Calculated properties

Mo4O4(PO4)5 in Cc by r2SCAN+U → average electron effective mass 22.00 m₀